r2SCAN+rVV10 run on single layer of In₂S₃ adopting an α-In₂Se₃-type lattice, at -4% biaxial strain, uniform polarization reversal at fixed lattice, starting with the fourfold metal below and sixfold above, s is the path length over all atoms (remark: not checked against measurements) finished: energy relative to the start at s = 0.29 Å = 2.0 meV per 5-atom cell, energy relative to the start at s = 0.66 Å = 4.7 meV per 5-atom cell, energy relative to the start at s = 0.89 Å = 2.4 meV per 5-atom cell, energy relative to the start at s = 1.19 Å = -11.7 meV per 5-atom cell, energy relative to the start at s = 1.49 Å = -41.5 meV per 5-atom cell, energy relative to the start at s = 1.8 Å = -86.3 meV per 5-atom cell